## native molybdenum oxide, modeled as amorphous MoO3 with 4.1 OH groups per nm², compared with amorphous SiO2 with 4.1 OH groups per nm², initial uptake of MoCl5 with no inhibitor, gas-phase precursor at a pressure of 10 Pa
transition-state theory on HSE06-D3(BJ)//r2SCAN+rVV10 (no better than guessing on published processes) results
remark: r2SCAN+rVV10 missed its lab check on sticking probabilities; first steps on ideal surfaces, not a film's selectivity; one patch of a glass that a learned potential made; the limits are for a further step that takes 1 s or no time; the slab has a lower form; this approach missed its lab check on selectivity; uptake on SiO2 may be too low; uptake on oxidised Mo is rough
lower limit of log10(uptake rate on oxidized Mo / uptake rate on SiO2) at 250 °C: -4.1
lower limit of log10(uptake rate on oxidized Mo / uptake rate on SiO2) at 400 °C: -3.3
lower limit of log10(uptake rate on oxidized Mo / uptake rate on SiO2) at 550 °C: -2.7
upper limit of log10 of the uptake rate on oxidised Mo over that on SiO2 at 250 °C: -1.7
upper limit of log10 of the uptake rate on oxidised Mo over that on SiO2 at 400 °C: -1.5
upper limit of log10 of the uptake rate on oxidised Mo over that on SiO2 at 550 °C: -1.2